{"compound": "(100)-oriented Si0.5Ge0.5 (2×1 surface reconstruction, termination of 1 Cl/dimer atom)", "system": "one impact of a neutral 35 eV Ar atom, normal incidence, aimed 0.1 Å from the middle of the widest gap between the top atoms, path passing 1.85 Å from Ge 1.2 Å below the top and 0.23 Å from Ge 2.5 Å below the top, slab at 0 K", "method": "PBEsol on r2SCAN geometries", "remark": "not checked against measurements; the slab is thin for this impact; one trajectory, not a mean", "net impact-induced energy change after slab relaxation, counting departed species at rest and taking the unimpacted slab plus free projectile as zero [eV]": 5.76}
{"compound": "initially bare Si(100), with buckled dimers (p(2×2)), after adding 10.2 Cl per nm²", "system": "one impact of a neutral 35 eV Ar atom, incident along the normal, on a line that passes 1.55 Å from Cl 0.7 Å below the top and 1.81 Å from Cl 1.9 Å below the top, slab at 0 K", "method": "RPBE on r2SCAN geometries", "remark": "not checked against measurements; a longer run might end differently; one trajectory, not a mean", "net impact-induced energy change after slab relaxation, counting departed species at rest and taking the unimpacted slab plus free projectile as zero [eV]": 3.82}
{"compound": "fluorinated monoclinic HfO2(-111) surface with 18.3 F atoms per nm²", "system": "one impact of a neutral 25 eV Kr atom, normal-incidence trajectory, lateral offset 1.14 Å from F (1.0 Å above top) and 1.30 Å from Hf (0.5 Å below top), T = 0 K", "method": "r2SCAN+rVV10 on r2SCAN geometries", "remark": "not checked against measurements; one trajectory, not a mean; too near zero to tell its sign", "net impact-induced energy change after slab relaxation, counting departed species at rest and taking the unimpacted slab plus free projectile as zero [eV]": 0.04}
{"compound": "single-layer MoS2", "system": "one impact of a neutral 5 eV O atom, incident along the normal, aimed at a point 0.1 Å from the highest Mo atom, on a line that passes 1.77 Å from S at the top and 1.80 Å from S at the top, slab at 0 K", "method": "RPBE on r2SCAN geometries", "remark": "not checked against measurements; one trajectory, not a mean", "net reaction energy of the O impact, relaxed slab with O and all ejecta at rest, against the untouched slab and free projectile [eV]": -3.12}
{"compound": "α-quartz SiO2(0001) (9.7 geminal silanols per nm²) with 6.3 OH per nm² replaced by F", "system": "one impact of a neutral 50 eV Ar atom, incident along the normal, aimed at a point 0.1 Å from the highest Si atom, on a line that passes 1.10 Å from F 0.1 Å above the top and 1.50 Å from O 0.4 Å below the top, slab at 0 K", "method": "PBEsol on r2SCAN geometries", "remark": "not checked against measurements; one trajectory, not a mean", "net impact-induced energy change after slab relaxation, counting departed species at rest and taking the unimpacted slab plus free projectile as zero [eV]": 6.43}
{"compound": "self-supported h-BN sheet one atomic layer thick", "system": "one impact of a neutral 50 eV Ar atom, incident at 30° from the normal, on a line that passes 1.61 Å from B at the top and 0.39 Å from N at the top, slab at 0 K", "method": "r2SCAN meta-GGA", "remark": "not checked against measurements; one trajectory, not a mean", "net impact-induced energy change after slab relaxation, counting departed species at rest and taking the unimpacted slab plus free projectile as zero [eV]": 12.68}
{"compound": "Cu(111) loaded with 9.1 Cl per nm², starting from the bare surface", "system": "one impact of a neutral 35 eV Ar atom, normal incidence, aimed 0.1 Å from the middle of the widest gap between the top atoms, path passing 0.09 Å from Cu 0.5 Å below the top and 1.39 Å from Cu 2.5 Å below the top, slab at 0 K", "method": "PBEsol on r2SCAN geometries", "remark": "not checked against measurements; the adsorbed layer starts crowded, so much of this may come from its strain's release; collision chains can meet their periodic images in this cell; one trajectory, not a mean", "net impact-induced energy change after slab relaxation, counting departed species at rest and taking the unimpacted slab plus free projectile as zero [eV]": 2.06}
{"compound": "rearranged form of bare β-Si3N4(0001)", "system": "one impact of a neutral 25 eV O atom, incident along the normal, aimed at a point 0.1 Å from the highest Si atom, on a line that passes 0.10 Å from Si 0.6 Å below the top and 1.66 Å from N at the top, slab at 0 K", "method": "PBEsol on r2SCAN geometries", "remark": "not checked against measurements; one trajectory, not a mean", "net impact-induced energy change after slab relaxation, counting departed species at rest and taking the unimpacted slab plus free projectile as zero [eV]": 3.12}